| crystal | symmetry | system | theory | remark | result |
|---|---|---|---|---|---|
| NiAuIn | Imma | [010] axis strained uniaxially by -0.8% | MS-B86bl | - | electronic density of states near the Fermi level (within about 0.2 eV) 0.471 states/eV per atom |
| Ca₂PdAu₃Cd₂ | P3m1 | - | vdW-DF3-opt2 | - | electronic density of states near the Fermi level (within about 0.2 eV) 0.371 states/eV per atom |
| Nb₆MgPd₃ | Amm2 | - | r²SCAN | - | electronic density of states near the Fermi level (within about 0.2 eV) 0.734 states/eV per atom; G_Hill 54.10 GPa; VRH-averaged elastic modulus E 146.1 GPa; VRH Poisson's ratio 0.350; longitudinal acoustic velocity (polycrystalline average) 5.176 km s⁻¹; polycrystalline shear wave velocity 2.486 km s⁻¹ |
| SrPd₅Ge₂ | Immm | (001) biaxial strain, ε = +3.6% | r²SCAN | - | electronic density of states near the Fermi level (within about 0.2 eV) 0.425 states/eV per atom; E(ε) − E(0) 23.96 meV atom⁻¹; average in-plane normal stress (+ tensile, − compressive) 5.794 GPa |
| MnMo₇ | P4/mmm | +1.6% (100) biaxial strain, out-of-plane dimension fixed | GGA-PBEsol | - | electronic density of states near the Fermi level (within about 0.2 eV) 0.848 states/eV per atom; spin polarisation of the electronic states near the Fermi level 32.55 %; maximum local spin moment 2.137 μB; average in-plane normal stress (+ tensile, − compressive) 8.435 GPa |
| TiCo₄Pt | F4̄3m | -1.5% (111) biaxial strain, out-of-plane dimension fixed | r2SCAN+rVV10 | doubtful | electronic density of states near the Fermi level (within about 0.2 eV) 1.099 states/eV per atom; spin polarisation of the electronic states near the Fermi level -59.26 %; maximum local spin moment 1.839 μB; μ_orb of the most magnetic element 0.042 μB; E(ε) − E(0) 8.718 meV atom⁻¹; average in-plane normal stress (+ tensile, − compressive) -7.978 GPa |
| NbVRu₄Zn₂ | P4/mmm | [110] axis strained uniaxially by +1% | optPBE-vdW | - | electronic density of states near the Fermi level (within about 0.2 eV) 0.642 states/eV per atom; E(ε) − E(0) 1.186 meV atom⁻¹; tension-positive uniaxial stress 2.652 GPa |
| Nb2GeSe2 | R-3m | - | r2SCAN+rVV10 | - | electronic density of states near the Fermi level (within about 0.2 eV) 0.500 states/eV per atom |
| MnIr₂Ga | Fm3̄m | - | AM05 | - | electronic density of states near the Fermi level (within about 0.2 eV) 0.647 states/eV per atom; Fermi velocity averaged over the Fermi surface 2.651 10⁵ m/s; spin polarisation of the electronic states near the Fermi level 93.77 %; maximum local spin moment 3.314 μB |
| Y4Ag3Zn | P4/mmm | +2% biaxial strain in the (001) plane, other dimensions held | DFT-LDA | - | electronic density of states near the Fermi level (within about 0.2 eV) 0.748 states/eV per atom |
| MnP-type ZrTe | Pnma | +1.5% shear strain between [010] and [001] | DFT-LDA | - | electronic density of states near the Fermi level (within about 0.2 eV) 0.438 states/eV per atom |
| MgAl₂B₆ | P6/mmm | - | WC | - | electronic density of states near the Fermi level (within about 0.2 eV) 0.092 states/eV per atom |
| ordered InP₀.₄Sb₀.₆ | Immm | sheared by +3.38% between the [100] and [001] axes | HSE | - | electronic density of states near the Fermi level (within about 0.2 eV) 0.413 states/eV per atom |
| YCoGa₅ | P4/mmm | - | HSE | - | electronic density of states near the Fermi level (within about 0.2 eV) 0.237 states/eV per atom |
| La₃In₂Ga | P3̄m1 | (112̄0) biaxial strain, ε = +0.8% | r2SCAN+rVV10 | - | electronic density of states near the Fermi level (within about 0.2 eV) 0.456 states/eV per atom; E(ε) − E(0) 1.329 meV atom⁻¹; average in-plane normal stress (+ tensile, − compressive) 0.891 GPa |
| B2 TiRu | Pm-3m | -0.75% uniaxial strain along [111] | r²SCAN | - | electronic density of states near the Fermi level (within about 0.2 eV) 0.222 states/eV per atom; Fermi velocity averaged over the Fermi surface 7.474 10⁵ m/s; E(ε) − E(0) 0.759 meV atom⁻¹; tension-positive uniaxial stress -1.882 GPa |